According to HSE06 band edges on the r2SCAN+rVV10 line-up, an MFM capacitor at 0 V (ferroelectric: tetragonal P4mm BaTiO₃ (001), both electrodes: Pt (001)) (17 cation planes thick, ending in BaO, fcc Pt strained to fit the film, abrupt single-domain model) (remark: this method missed its lab check) has a Schottky barrier for electrons Φ_Bn (P away from the contact) of 0.99 eV, an n-type Schottky barrier with polarisation pointing towards the interface of 1.45 eV, a Schottky barrier for holes Φ_Bp (P away from the contact) of 2.35 eV and a hole Schottky barrier height with polarization pointing toward the interface of 1.89 eV. At the RPBE on r2SCAN+rVV10 geometries level, a wurtzite Al₀.₇₅Sc₀.₂₅N(0001) film sandwiched between two Cr(111) electrodes under short-circuit boundary conditions (8 cation planes thick, ordered alloy with zigzag chains of the rarer cation, bcc Cr strained to fit the film, abrupt single-domain model) (remark: the same calculation in HSE06 missed its lab check; the electrode is strained by up to 7.1%; an electrode reconstructed; sensitive to spin) shows a Schottky barrier for electrons Φ_Bn (P away from the contact) of 1.47 eV, an n-type Schottky barrier with polarisation pointing towards the interface of 1.53 eV, a Schottky barrier for holes Φ_Bp (P away from the contact) of 2.17 eV and a hole Schottky barrier height with polarization pointing toward the interface of 2.12 eV. According to PBEsol with a finer k-mesh on r2SCAN+rVV10 geometries, a shorted capacitor of wurtzite Ga0.67Sc0.33N (0001) between Ti(0001) electrodes (8 cation planes thick, ordered alloy with zigzag chains of the rarer cation, hcp Ti strained to fit the film, single domain) (remark: the same calculation in HSE06 missed its lab check; an electrode reconstructed; an interface reacted) has a Schottky barrier for electrons Φ_Bn (P away from the contact) of 0.80 eV, an n-type Schottky barrier with polarisation pointing towards the interface of 1.35 eV, a Schottky barrier for holes Φ_Bp (P away from the contact) of 2.25 eV and a hole Schottky barrier height with polarization pointing toward the interface of 1.70 eV. According to PBEsol on r2SCAN+rVV10 geometries, a shorted SrRuO₃(001)/PbTiO₃(001)/SrRuO₃(001) MFM stack (tetragonal P4mm ferroelectric, RuO₂ electrode termination) (17 cation planes thick, ending in PbO, at -2% biaxial strain, cubic perovskite SrRuO3 strained to fit the film, abrupt single-domain model) (remark: the same calculation in HSE06 missed its lab check; sensitive to spin; carriers spilled into the film in r2SCAN+rVV10, so barriers and fields reflect a pinned band edge, not the interface) has a Schottky barrier for electrons Φ_Bn (P away from the contact) of 1.22 eV, an n-type Schottky barrier with polarisation pointing towards the interface of -0.31 eV, a Schottky barrier for holes Φ_Bp (P away from the contact) of 0.48 eV and a hole Schottky barrier height with polarization pointing toward the interface of 2.01 eV. According to LDA on r2SCAN+rVV10 geometries, a shorted capacitor of polar (Pca21) Hf0.5Zr0.5O2 (001) between Cu(111) electrodes (8 cation planes thick, ordered alloy, fcc Cu strained to fit the film, abrupt single-domain model, polarization counted from cubic fluorite) (remark: the same calculation in HSE06 missed its lab check) has a Schottky barrier for electrons Φ_Bn (P away from the contact) of 1.71 eV, an n-type Schottky barrier with polarisation pointing towards the interface of 2.11 eV, a Schottky barrier for holes Φ_Bp (P away from the contact) of 2.29 eV and a hole Schottky barrier height with polarization pointing toward the interface of 1.89 eV. According to PBEsol on r2SCAN+rVV10 geometries, a shorted capacitor of polar (Pca21) HfO2 (001) between RuAl(110) electrodes (8 cation planes thick, CsCl-type RuAl strained to fit the film, abrupt single-domain model, polarization counted from cubic fluorite) (remark: the same calculation in HSE06 missed its lab check) has a Schottky barrier for electrons Φ_Bn (P away from the contact) of 1.61 eV, an n-type Schottky barrier with polarisation pointing towards the interface of 2.03 eV, a Schottky barrier for holes Φ_Bp (P away from the contact) of 2.81 eV and a hole Schottky barrier height with polarization pointing toward the interface of 2.39 eV. At the LDA on r2SCAN+rVV10 geometries level, a short-circuited Ru(0001)/Hf₀.₅Zr₀.₅O₂(111)/Ru(0001) capacitor with a polar Pca2_1 film (6 cation planes thick, ordered alloy, hcp Ru strained to fit the film, abrupt single-domain model, polarization counted from cubic fluorite, with Al in place of all the outermost cations and 1/2 O removed for each outermost cation at its top interface, polarized away from the top interface) (remark: the same calculation in HSE06 missed its lab check) shows a Schottky barrier for electrons Φ_Bn (P away from the contact) of 1.60 eV, an n-type Schottky barrier with polarisation pointing towards the interface of 1.64 eV, a Schottky barrier for holes Φ_Bp (P away from the contact) of 2.34 eV and a hole Schottky barrier height with polarization pointing toward the interface of 2.30 eV. According to spin-polarized r2SCAN+rVV10 on geometries relaxed without spin, a shorted SrRuO₃(001)/BaTiO₃(001)/SrRuO₃(001) MFM stack (tetragonal P4mm ferroelectric, RuO₂ electrode termination) (9 cation planes thick, ending in BaO, cubic perovskite SrRuO3 strained to fit the film, abrupt single-domain model, polarity named as it started) (remark: the same calculation in HSE06 missed its lab check; the film is so thin that its interfaces distort its middle; the film lost most of its polarization as it relaxed) has a Schottky barrier for electrons Φ_Bn (P away from the contact) of 0.64 eV, an n-type Schottky barrier with polarisation pointing towards the interface of 0.58 eV, a Schottky barrier for holes Φ_Bp (P away from the contact) of 1.54 eV and a hole Schottky barrier height with polarization pointing toward the interface of 1.60 eV. According to spin-polarized r2SCAN+rVV10 on geometries relaxed without spin, a PbTiO₃(001) thin-film capacitor (polar tetragonal P4mm phase) with Ru-terminated RuAl(001) electrodes at zero bias (short circuit) (17 cation planes thick, ending in PbO, CsCl-type RuAl strained to fit the film, abrupt single-domain model) (remark: the same calculation in HSE06 missed its lab check; the electrode is strained by up to 8.0%) has a Schottky barrier for electrons Φ_Bn (P away from the contact) of 0.39 eV, an n-type Schottky barrier with polarisation pointing towards the interface of 0.61 eV, a Schottky barrier for holes Φ_Bp (P away from the contact) of 1.67 eV and a hole Schottky barrier height with polarization pointing toward the interface of 1.45 eV. At the spin-polarized r2SCAN+rVV10 on geometries relaxed without spin level, a shorted SrRuO₃(001)/PbZr₀.₅Ti₀.₅O₃(001)/SrRuO₃(001) MFM stack (tetragonal P4mm ferroelectric, SrO electrode termination) (17 cation planes thick, ending in (Zr,Ti)O2, ordered alloy, cubic perovskite SrRuO3 strained to fit the film, abrupt single-domain model) (remark: the same calculation in HSE06 missed its lab check; sensitive to spin; a band edge is near the Fermi level in r2SCAN+rVV10, so carriers may spill into the film) shows a Schottky barrier for electrons Φ_Bn (P away from the contact) of 2.37 eV, an n-type Schottky barrier with polarisation pointing towards the interface of -0.03 eV, a Schottky barrier for holes Φ_Bp (P away from the contact) of 0.47 eV and a hole Schottky barrier height with polarization pointing toward the interface of 2.87 eV. At the r2SCAN+rVV10 level, a Pca2_1 Hf₀.₅Zr₀.₅O₂(001) ferroelectric capacitor with Si-terminated CoSi₂(001) electrodes under short-circuit boundary conditions (8 cation planes thick, ordered alloy, fluorite-type CoSi2 strained to fit the film, abrupt single-domain model, polarization counted from cubic fluorite) (remark: the same calculation in HSE06 missed its lab check; the electrode is strained by up to 5.1%) shows a Schottky barrier for electrons Φ_Bn (P away from the contact) of 1.57 eV, an n-type Schottky barrier with polarisation pointing towards the interface of 1.47 eV, a Schottky barrier for holes Φ_Bp (P away from the contact) of 3.01 eV and a hole Schottky barrier height with polarization pointing toward the interface of 3.11 eV. According to PBEsol with a finer k-mesh on r2SCAN+rVV10 geometries, a short-circuited Mo(110)/Hf₀.₅Zr₀.₅O₂(001)/Mo(110) capacitor with a polar Pca2_1 film (8 cation planes thick, ordered alloy, bcc Mo strained to fit the film, abrupt single-domain model, polarization counted from cubic fluorite, with 1/6 O added for each outermost cation at its top interface, polarized toward the top interface) (remark: the same calculation in HSE06 missed its lab check) has a Schottky barrier for electrons Φ_Bn (P away from the contact) of 1.42 eV, an n-type Schottky barrier with polarisation pointing towards the interface of 1.31 eV, a Schottky barrier for holes Φ_Bp (P away from the contact) of 2.63 eV and a hole Schottky barrier height with polarization pointing toward the interface of 2.73 eV. According to PBEsol on r2SCAN+rVV10 geometries, a wurtzite-type Al₀.₇₅Y₀.₂₅N(0001) capacitor with N-terminated TaN(111) electrodes at zero bias (8 cation planes thick, ordered alloy with zigzag chains of the rarer cation, rock-salt TaN strained to fit the film, abrupt single-domain model) (remark: the same calculation in HSE06 missed its lab check; the electrode is strained by up to 7.8%; an electrode reconstructed) has a Schottky barrier for electrons Φ_Bn (P away from the contact) of 0.80 eV, an n-type Schottky barrier with polarisation pointing towards the interface of 1.06 eV, a Schottky barrier for holes Φ_Bp (P away from the contact) of 1.89 eV and a hole Schottky barrier height with polarization pointing toward the interface of 1.63 eV. At the PBEsol with a finer k-mesh on r2SCAN+rVV10 geometries level, an MFM capacitor at 0 V (ferroelectric: tetragonal P4mm KNbO₃ (001), both electrodes: Ir (001)) (17 cation planes thick, ending in KO, fcc Ir strained to fit the film, abrupt single-domain model) (remark: the same calculation in HSE06 missed its lab check; carriers spilled into the film in r2SCAN+rVV10, so barriers and fields reflect a pinned band edge, not the interface) shows a Schottky barrier for electrons Φ_Bn (P away from the contact) of 0.37 eV, an n-type Schottky barrier with polarisation pointing towards the interface of -0.03 eV, a Schottky barrier for holes Φ_Bp (P away from the contact) of 1.18 eV and a hole Schottky barrier height with polarization pointing toward the interface of 1.58 eV. According to HSE06 band edges on the r2SCAN+rVV10 line-up, a wurtzite AlN(0001) film sandwiched between two Al(111) electrodes under short-circuit boundary conditions (8 cation planes thick, fcc Al strained to fit the film, abrupt single-domain model) (remark: this method missed its lab check; an electrode reconstructed) has a Schottky barrier for electrons Φ_Bn (P away from the contact) of 2.35 eV, an n-type Schottky barrier with polarisation pointing towards the interface of 2.44 eV, a Schottky barrier for holes Φ_Bp (P away from the contact) of 3.33 eV and a hole Schottky barrier height with polarization pointing toward the interface of 3.23 eV. According to PBEsol with a finer k-mesh on r2SCAN+rVV10 geometries, a shorted capacitor of tetragonal (P4mm) PbTiO3 (001) between V(001) electrodes (16 cation planes thick, ending in TiO2 below and PbO above, bcc V strained to fit the film, abrupt single-domain model, polarized away from the top interface) (remark: the same calculation in HSE06 missed its lab check; the electrode is strained by up to 7.9%; sensitive to the k-mesh; carriers spilled into the film in r2SCAN+rVV10, so barriers and fields reflect a pinned band edge, not the interface) has a Schottky barrier for electrons Φ_Bn (P away from the contact) of 0.10 eV, an n-type Schottky barrier with polarisation pointing towards the interface of -0.36 eV, a Schottky barrier for holes Φ_Bp (P away from the contact) of 1.57 eV and a hole Schottky barrier height with polarization pointing toward the interface of 2.02 eV.